CrGa4(110) (Im-3m, No. 229), terminated by half a layer of Ga, with CrGa2 beneath
functional: r2SCAN
outer atoms move out from slab middle (Ga): -0.20 Å

Ba3Ge2N2 (P21/m), (100) surface, ending in Ge over Ba
functional: r²SCAN+rVV10
outer atoms move out from slab middle (Ge): -0.15 Å